Simulation summary

Task: estimate the DFT-HSE06 result for a V_O–2H complex near the o-Hf0.5Zr0.5O2(100)/a-SiO2 interface (3.0 Å from interface 1, on the orthorhombic Hf0.5Zr0.5O2 side) (remark: one site in one model; this method missed its lab check).
Answer: isotropic Zr-91 hyperfine coupling of the atom with the most spin (charge state -1) 88.7 MHz